LAK on r2SCAN geometries predicts that a Zn atom (bonded to 3 O; to 4 O without the defect; 2.32 Å from the defect) at an O vacancy (charge 0; the missing O was bonded to 1 In, 1 Ga and 2 Zn; nearest metals Zn at 1.5 Å, Ga at 2.0 Å, Zn at 2.3 Å, In at 2.9 Å and Ga at 3.3 Å) in InGaZnO₄ with an amorphous structure (remark: such values missed their lab check; a learned potential made the glass) has a ⁶⁷Zn quadrupole coupling constant (C_Q) of 50.7 MHz.